HSE06 predicts that Ca$_{\mathrm{Ga}}$-Ge$_{\mathrm{Ga}}$ in β-Ga$_{2}$O$_{3}$ (charge +1, spin 1/2, on the Ga site with 4 O at a mean 1.84 Å and the Ga site with 6 O at a mean 2.00 Å, about C1 symmetry, nucleus: Ca with 6 O at 2.18 to 2.31 Å, part of the defect, 2.31 Å from the atom with the most spin) has a calcium-43 NQCC of -3.44 MHz, a quadrupolar asymmetry parameter η$_{Q}$ of 0.31, a net spin within the atom's Voronoi cell of -0.001 electrons, a net s-electron spin within the atom's projector augmented-wave sphere of -0.001 electrons and a d-orbital spin population in the atom's PAW sphere of -0.001 electrons.